Computed values

[PBE+D3(BJ)] trigonal Ta₂Te₃S [P3m1]: formation energy = -0.49 eV atom⁻¹
[DFT (PBEsol)] triclinic magnesium titanate [P1̄], neutral O monovacancy (V_O) (site 2 of 3), 30-atom supercell, elemental reference states (remark: doubtful: it relaxed to a cell whose proportions differ from the given one's by over 8%): ΔE_f = 6.43 eV
[DFT-LDA] orthorhombic Si₂CN₄ (100) surface [Aea2], t_film = 13.8 Å: E_vac − E_VBM = 6.89 eV
[PBE0@PBE] cubic cadmium telluride [F4̄3m], neutral Te monovacancy (V_Te), supercell of 32 atoms: computed largest gap near E_F = 2.426 eV, computed occupied-unoccupied gap = 2.426 eV; vs observed: undoped CdTe (F-43m): band gap = 1.49 eV (300 K)
[HSE06 hybrid DFT] trigonal Hg₂SeTe (112̄0) surface [P3m1], t_film = 6.9 Å: EA = 4.23 eV
[revPBE+D3(BJ)] B1 indium nitride (001) surface, t_film = 13.9 Å: surface energy = 1.35 J/m2
[DFT (PBEsol)] monoclinic tungsten diarsenide (100) surface [C2/m], t_film = 7.9 Å: surface energy = 1.39 J/m2
[B3LYP] orthorhombic antimony selenide [Pnma], Ti at the Sb position (Ti_Sb) (6-fold site), dopant: Ti, 12.5% (remark: doubtful): computed largest gap near E_F = 0.802 eV; vs observed: undoped Sb2Se3 (orthorhombic, Pnma): band gap = 1.2 eV (0 K, approximate)
[HSE06@PBE] scheelite-type lead molybdate: computed direct gap E_g,dir = 3.971 eV
[r2SCANh] Li5SbO5 [C2/m], neutral H interstitial, 44-atom cell (remark: doubtful): total spin moment per cell = 0.500 μ_B, maximum local spin moment = 0.153 μ_B
[LAK] rocksalt lithium chloride (001) surface [Fm3̄m], t_film = 10.2 Å: E_vac − E_VBM = 7.55 eV
[HSE06@PBE] MgO, (0001) film, about 11 Å thick, with Zn for the outermost Mg: E_vac − E_VBM = 7.20 eV
[HSE06@PBE] Hf3Si3N8 [R3], C substituting for N (next to 3 Si), 1 in 16 (remark: doubtful): computed largest gap near E_F = 2.098 eV
[PET-OMat-S (machine-learned potential)] WMoGe2Si2 [C2/m] (remark: without LO-TO splitting): highest optical phonon frequency at Γ = 364 cm-1
[PET-OMat-S (machine-learned potential)] monoclinic Ni₅Ag₂ [C2/m]: B_0 = 153 GPa
[DFT-LDA] zincblende gallium antimonide (110) surface, t_film = 10.8 Å: computed energy gap = 0.37 eV; vs observed: bulk GaSb (sphalerite, F-43m): band gap = 0.72 eV